Crystal, Symmetry, Case, Functional, Formation energy [eV]
Sr2NbO4, I4/mmm, "neutral O vacancy, O-rich", DFT (r2SCAN), 6.10
LaOSb, P21/m, "neutral La vacancy, La-rich", DFT (r2SCAN), 5.16
O7Si2Ti2, C2/m, "neutral O vacancy, O-rich", hybrid DFT (HSE06), 5.19
LiAgIn2S4, I-4, "neutral Ag vacancy, Ag-rich", r²SCAN+rVV10, 1.56